* interstitial O2 in amorphous InGaZnO_x (In:Ga:Zn = 5:1:3): HSE06 hybrid DFT (remark: a learned potential made the glass; not checked against measurements, and a related check on crystals missed; the sites that gave a value needn't be typical) standard deviation over sites beside voids of the effective correlation energy U 0.24 eV
* interstitial O2 molecule in a-InZnO with In:Zn = 1:1: HSE06 (relaxed in HSE06) (remark: a learned potential made the glass; not checked against measurements, and a related check on crystals missed; the sites that gave a value needn't be typical) standard deviation over sites beside voids of the effective correlation energy U 0.41 eV
* interstitial O2 in amorphous InGaZnO_x (In:Ga:Zn = 1:2:1): HSE06 (relaxed in HSE06) (remark: a learned potential made the glass; not checked against measurements, and a related check on crystals missed) standard deviation over sites beside voids of the effective correlation energy U 0.34 eV
* an interstitial O2 molecule in amorphous In-Ga-Zn oxide (In:Ga:Zn = 1:3:6): HSE06 hybrid DFT (remark: a learned potential made the glass; not checked against measurements, and a related check on crystals missed) standard deviation over sites beside voids of the effective correlation energy U 0.40 eV
* an interstitial O2 molecule in amorphous In-Ga-Zn oxide (In:Ga:Zn = 2:1:2): r2SCAN meta-GGA (remark: a learned potential made the glass; not checked against measurements, and a related check on crystals missed) standard deviation over sites beside voids of the effective correlation energy U 0.16 eV
* an interstitial O2 molecule in amorphous InGaZnO4 of low density (5.53 g/cm³): HSE06 (relaxed in HSE06) (remark: a learned potential made the glass; not checked against measurements, and a related check on crystals missed) standard deviation over sites beside voids of the effective correlation energy U 0.41 eV
* interstitial O2 molecule in a-InZnO with In:Zn = 1:2: HSE06 hybrid DFT (remark: a learned potential made the glass; not checked against measurements, and a related check on crystals missed) standard deviation over sites beside voids of the effective correlation energy U 0.45 eV
* interstitial O2 in amorphous InGaZnO_x (In:Ga:Zn = 3:1:2): r2SCAN meta-GGA (remark: a learned potential made the glass; not checked against measurements, and a related check on crystals missed) standard deviation over sites beside voids of the effective correlation energy U 0.46 eV
* interstitial O2 molecule in a-InZnO with In:Zn = 1:5: HSE06 (relaxed in HSE06) (remark: a learned potential made the glass; not checked against measurements, and a related check on crystals missed; the sites that gave a value needn't be typical) standard deviation over sites beside voids of the effective correlation energy U 0.76 eV
* interstitial O2 molecule in a-InZnO with In:Zn = 5:1: HSE06 hybrid DFT (remark: a learned potential made the glass; not checked against measurements, and a related check on crystals missed) standard deviation over sites beside voids of the effective correlation energy U 0.39 eV
* interstitial O2 in amorphous InGaZnO_x (In:Ga:Zn = 3:2:1): DD-PBE0 (remark: a learned potential made the glass; not checked against measurements, and a related check on crystals missed) standard deviation over sites beside voids of the effective correlation energy U 0.45 eV
* interstitial O2 molecule in a-InGaO with In:Ga = 1:1: HSE06 (relaxed in HSE06) (remark: a learned potential made the glass; not checked against measurements, and a related check on crystals missed) standard deviation over sites beside voids of the effective correlation energy U 0.52 eV